Formula	Symmetry	Functional	Minimum direct band gap (evGW0) [eV]
ReTe2	P-1, no. 2	evGW0 from r²SCAN	1.43